Calculated properties

compound; symmetry; case; functional; remark; ΔEf [eV]
rhombohedral Ga1 Hf2 Mn3; R-3m, No. 166; neutral hafnium-on-manganese antisite, 24-atom cell, from the pure elements; r2SCAN-L; doubtful: it includes the strain energy of another functional's geometry; 1.54